Calculated properties

r2SCAN+rVV10 predicts that Ca2Al(OH)6Br·2H2O (No. 2) has an absolute value of the nuclear quadrupole coupling constant of aluminum of 0.498 MHz, an Al NQR frequency ν_NQR (highest line) of 0.137 MHz, a principal EFG component V_zz at the Br site of 8.26 ×10²¹ V/m², an EFG asymmetry (Br) of 0.73, an absolute value of the nuclear quadrupole coupling constant of bromine of 61.7 MHz and a Br NQR frequency ν_NQR (highest line) of 33.4 MHz.
r2SCAN predicts that Ca2NbVO6 (P-1) has an average spin moment per V atom including induced moments of 1.93 Bohr magnetons.
r2SCAN gives intermetallic SrHfTaIr2 (No. 119) a calculated E_gap of 0.00 eV.
r2SCAN predicts that K7Nb(SO4)6 (No. 148) has a compression modulus of 27 GPa.
r2SCAN+rVV10 gives C12H20Cl2CuN4O12 (P-1) a number of 2p electrons per nitrogen atom in filled states of 3.2, a band center ε_2p − E_VBM of occupied N states of -5.39 eV, a number of 1s electrons per hydrogen atom in filled states of 0.6, a band center ε_1s − E_VBM of occupied H states of -5.29 eV, a number of 3d electrons per copper atom in filled states of 9.3 and a band center ε_3d − E_VBM of occupied Cu states of -2.40 eV.
r2SCAN gives intermetallic Sc3Au2Zn7 (No. 166) an optical absorption per unit volume of a small spherical particle in water between 400 and 700 nm of 23 μm²/μm³ and an optical absorption per unit volume of a small spherical particle in water between 700 and 1350 nm of 5.0 μm²/μm³.
r2SCAN gives NbNi2B2 (niobium nickel boride) (No. 139) (remark: metallic, and in good metals electrons carry most of the heat) a Pugh's ratio B/G of 1.60, a v_l of 8.07 km/s, a sound velocity v_T (shear mode) of 4.72 km/s, a mean sound speed of 5.23 km/s, a θ_D of 731 K and a κ_ph,min of 2.1 W m⁻¹ K⁻¹.
r2SCAN gives YbMnGe (ytterbium manganese germanide) (No. 189) a net magnetic moment μ of 0.00 Bohr magnetons per atom.
r2SCAN+U predicts that ZnMn2(PO4)2·H2O (No. 14) has a number of 3d electrons per zinc atom in filled states of 9.9, a band center ε_3d − E_VBM of occupied Zn states of -5.20 eV, a number of 3d electrons per manganese atom in filled states of 5.2, a band center ε_3d − E_VBM of occupied Mn states of -1.97 eV, a number of 1s electrons per hydrogen atom in filled states of 0.4 and a band center ε_1s − E_VBM of occupied H states of -8.23 eV.
r2SCAN+rVV10 predicts that CuSbS2 (No. 2) has a CB effective mass m_n* within the layers of 0.42 m_0, an electron DOS effective mass of 0.80 m_0, a CB effective density of states at room temperature of 1.8e+19 cm^-3, an E_CB2 − E_CB1 of 0.18 eV, a valence-band hole effective mass of 0.88 m_0 and an in-plane m_h* of 0.69 m_0.
r2SCAN gives Zr4Al3C6 (zirconium aluminum carbide) (No. 194) a g(E_F) of 0.071 per eV per atom.
r2SCAN+U predicts that KAg2NpCl8 (potassium silver neptunium chloride) (No. 2) has an average K Bader charge of 0.90 e, an average Ag Bader charge of 0.72 e, an average Np Bader charge of 2.36 e and an average Cl Bader charge of -0.59 e.